Formula  Case  Functional  Remark  Result
the reaction Rh(C2H4)(Cp)* → Rh(Cp)* + C2H4* on Rh(211)  -  RPBE//rev-vdW-DF2  this method puts whole depositions too far uphill  ΔEr (each adsorbed species calculated separately) -0.93 eV
HCN* dissociation to CH* + N* at the (111) surface of copper  -  RPBE//rev-vdW-DF2  not checked against measurements  ΔEr (each adsorbed species calculated separately) 2.03 eV
conversion of Ru(CH3C(CH2)C(CH2)CH2)(CO)3* to Ru(CO)3* plus CH3C(CH2)C(CH2)CH2* on the RuAl(100) slab terminated by aluminum  -  optB88-vdW//rev-vdW-DF2  this method puts whole depositions too far uphill  ΔEr (each adsorbed species calculated separately) -1.41 eV
SiClOH* → OH* + SiCl* on Si-terminated tetragonal MoSi2(112)  -  r2SCAN+rVV10//rev-vdW-DF2  not checked against measurements; the surface itself rearranges  ΔEr (each adsorbed species calculated separately) -0.21 eV
*SiI2CH2CHCH2 → *CH2CHCH2 + *SiI2 on the Si-terminated (111) facet of CoSi2  -  r2SCAN+rVV10//rev-vdW-DF2  not checked against measurements  ΔEr (each adsorbed species calculated separately) 0.12 eV
otherwise H-saturated 4H-SiC(11-20)  reaction C2H4(g) → C2H4* (addition to dangling bonds; one C atom bonds to each site) at two top atoms that surface each other across a trough (bare Si and bare C), 1.07 nm² cell  HSE06-D3(BJ)//r2SCAN+rVV10  not checked against measurements  reaction energy from separated reactants to product -3.97 eV
(2×1) Si(100) with F on every dimer atom, one each  etch step (*Ge)SiF3 + *Ge-F → *Ge + *Ge + SiF4(g) (SiF4 leaving, with a neighbour's F; once the site has reacted with 2 F2; Ge in place of three of the site's Si neighbours), 1.18 nm² cell  rev-vdW-DF2//r2SCAN+rVV10  not checked against measurements  E_rxn to the adsorbed product state -0.75 eV
BHBr* dissociation to BBr* + H* at the (321) surface of molybdenum  -  r2SCAN+rVV10//rev-vdW-DF2  not checked against measurements  ΔEr (each adsorbed species calculated separately) -0.84 eV
non-crystalline Al2O3 with 7.2 surface OH groups per square nanometer  reaction O-[C4H12NSi]* + MoCp2H2 → O-MoH(C5H5)2* + [C4H12NSi]H (MoCp2H2 = bis(cyclopentadienyl)dihydridomolybdenum) at a full inhibitor layer of bis(dimethylamino)dimethylsilane (bound by SiMe2(NMe2)2 + H* → SiC4H12N* + C2H7N; 1.8 per nm²), less one molecule per cell,, 1.11 nm² cell  HSE06-D3(BJ)//r2SCAN+rVV10  not checked against measurements; one patch of a glass that a learned potential made; the slab has a lower form  E(adsorbed products) − E(separated reactants) 1.56 eV; ΔE, separated reactants → separated products 1.89 eV
*CH3NCH2 → *CH3N + *CH2 on the Al-terminated (110) facet of Al3Ta  -  optB88-vdW//rev-vdW-DF2  not checked against measurements  ΔEr (each adsorbed species calculated separately) -0.82 eV
clean Si(001)-2×1 with +3.0% in-plane biaxial strain  reaction Sb (second layer) + Si (top layer) → Sb (top layer) + Si (second layer) (direct exchange between the top two layers; the two bonded atoms swap places directly, with no adatom or vacancy to help), 2.51 nm² cell  r2SCAN+rVV10  not checked against measurements; a bare dimer is flat rather than buckled in some state; its electronic state is in doubt; on this stretched face a flat dimer may be lower  energy change of the reaction -1.04 eV
the reaction CHCCH* → CHC* + CH* on N/Ti-terminated TiN(100)  -  optB88-vdW//rev-vdW-DF2  not checked against measurements  ΔEr (each adsorbed species calculated separately) 1.30 eV